Simulation summary

AgCl₂Na [No. 38]
functional: HSE06@PBE
calculated band gap: 3.11 eV

AlB₃N₄ [No. 6], +2% uniaxial strain along [100], other dimensions held
functional: GW (G₀W₀@PBEsol)
calculated band gap: 4.30 eV